Calculated properties

PBE gives a sheet of WMoS4 (on the lattice of WMoSe4) an ionization energy of 5.6 eV. HSE06@PBE predicts that a sheet of W2Se3S (+3% uniaxial strain along a shortest lattice vector, other dimensions held) has an ionization energy of 5.4 eV.